First-principles data

tin nickel fluoride (Sn2NiF6), Pt_{Ni} in a sheet, site fraction 1/4 by LDA+U (remark: doubtful) => EA 5.41 eV